Simulation summary

Compound; Space group; System; Functional; Remark; Result; measured
NiTaO4; I41md; (110) surface, 4.6 Å film; r2SCAN+rVV10; -; E_vac − E_VBM 7.7 eV; -
Mg2ScZn; I4/mmm; (100) surface, 4.5 Å film; r2SCAN+D3(BJ); -; work function φ 3.6 eV; -
SrO3; Aea2; (010) surface, 12.9 Å film; LDA; doubtful: it includes the strain energy of another functional's geometry; surface energy γ 0.6 J m⁻²; -
(100)-oriented Au3Rb5O2 surface; No. 55; 7.3 Å thick film; PBEsol; -; electron affinity χ 1.9 eV; -
Fe3HoC2; No. 191; -; PBEsol; -; "electronic DOS in a window of about ±0.4 eV centered on the Fermi energy 1.404 states/eV per atom; degree of spin polarisation around EF -59.62 %; largest local spin magnetic moment μ_spin 3.662 μ_B"; -
cadmium monoxide; No. 223; -; MACE-MPA-0+D3(BJ) (machine-learned potential); -; formation enthalpy -1.1 eV atom⁻¹; CdO (fcc, Fm-3m): formation enthalpy = -258.2 kJ/mol (298 K)
Al5FeRu4; No. 123; -; PBEsol; without LO-TO splitting; ω_max(Γ) 338 cm^-1; -
Ru7Hf4Ge6; No. 229; neutral Ru_Hf, 34-atom supercell; r2SCAN; -; electronic DOS in a window of about ±0.4 eV centered on the Fermi energy 0.613 states/eV per atom; -
NiIr4; No. 87; -; r2SCAN; -; electronic DOS in a window of about ±0.2 eV centered on the Fermi energy 1.209 states/eV per atom; -
(110)-oriented W4V5Nb surface; No. 123; 8.6 Å thick film; r2SCAN; -; electronic DOS in a window of about ±0.2 eV centered on the Fermi energy 0.962 states/eV per atom; -
Sn4GeSiC2; Pm; -; PET-OMat-S (machine-learned potential); -; average volume per atom 23 Å3/atom; -
Ti5O; No. 15; -; HSE12; -; calculated E_gap 0.0 eV; -
Zn4S2SeTe; P3m1; I substituting for Te (site 1 of 2), 1 in 8; HSE06; -; "calculated largest spacing between adjacent energy levels near the Fermi level 1.065 eV; calculated HOMO-LUMO energy gap ΔEHL 0.000 eV"; -
Ta6C3N; No. 146; B_C (site 3 of 3), substitution level 1/12; r2SCAN; -; "lattice constant a 5.417 Å; cell length c 15.01 Å; mean distance between the dopant and its 6 nearest neighbours 2.224 Å; relative change in mean atomic volume 0.432 %"; -
LiO2; Pa-3; -; rev-vdW-DF2; doubtful: it includes the strain energy of another functional's geometry; formation enthalpy -1.0 eV atom⁻¹; -
MgMo2Si2; P4/mbm; (100) surface, 6.6 Å film; HSE06; doubtful: it includes the strain energy of another functional's geometry; surface energy γ 2.8 J m⁻²; -
Mg2Zr3Pd3; P63/mcm; neutral Mg-on-Zr antisite, 32-atom cell, from the pure elements; SG4; doubtful: it includes the strain energy of another functional's geometry; defect formation energy 0.1 eV; -
La2Ag2SiSn; No. 156; -; LDA; -; electronic DOS in a window of about ±0.4 eV centered on the Fermi energy 0.282 states/eV per atom; -
Nb4Mo3Cr; P4/mmm; (110) surface, 6.7 Å film; r2SCAN; doubtful: it includes the strain energy of another functional's geometry; surface energy γ 2.6 J m⁻²; -
dicalcium germanate; No. 70; -; PBEsol0; -; B0 105 GPa; -
SrMg5In2; Immm; -; PBEsol; doubtful: it relaxed to a cell whose proportions differ from the given one's by over 8%; electronic DOS in a window of about ±0.2 eV centered on the Fermi energy 0.386 states/eV per atom; -
Ga2PdIrSr; No. 129; -; PBEsol; -; average volume per atom 19 Å3/atom; -
Co2Pt4AuCu; P4mm; -; r2SCAN; doubtful: it includes the strain energy of another functional's geometry; formation enthalpy -0.1 eV atom⁻¹; -
In3Hf2Mg; No. 65; -; PET-OMAD-S (machine-learned potential); -; average volume per atom 21 Å3/atom; -